{"compound": "AgCuAsP3", "space_group": "P21", "system": "temperature: 600, doping: 19", "method": "r2SCAN with spin-orbit coupling", "conductivity effective mass m*c for 10¹⁹ cm⁻³ n-type doping at 600 K [m_0]": 0.61, "doping-optimized n-type power factor at 600 K for a 10 fs scattering time [μW/(cm K²)]": 32.4, "n-type PF_max (best axis, 600 K, τ = 10 fs) [μW/(cm K²)]": 44.9, "transport effective mass at a hole density of 10¹⁹ cm⁻³ and 600 K [m_0]": 0.59, "peak thermoelectric power factor (PF) for holes at 600 K with a constant relaxation time of 10 fs [μW/(cm K²)]": 54.6, "maximum p-type power factor along the best axis at 600 K (τ = 10 fs) [μW/(cm K²)]": 75.4}